{"compound": "monoclinic HfO₂", "space_group": "P2₁/c", "system": "point defect Mo_{Hf}", "method": "HSE06", "remark": "less sure for a partly filled d or f shell; the host's gap may be too narrow", "(+2/+1) defect level above the top of the valence band [eV]": 1.97, "(+2/+1) defect level below the bottom of the conduction band [eV]": 3.71, "(+1/0) defect level above the top of the valence band [eV]": 2.59, "(+1/0) defect level below the bottom of the conduction band [eV]": 3.10, "(0/−1) defect level above the top of the valence band [eV]": 3.96, "(0/−1) defect level below the bottom of the conduction band [eV]": 1.72}